DFT results

- RbBi2F7 in Cmmm: PET-MAD, harmonic, on a structure that the potential relaxed and DFT didn't lowest optical phonon at Γ (negative if imaginary) by a learned potential -66 cm⁻¹, highest phonon at Γ without the LO shift by a learned potential 458 cm⁻¹, lowest phonon among the waves that double the cell (negative if imaginary) by a learned potential -69 cm⁻¹, most imaginary phonon (negative, or 0 if there is none) by a learned potential -69 cm⁻¹, top of the phonon spectrum by a learned potential 507 cm⁻¹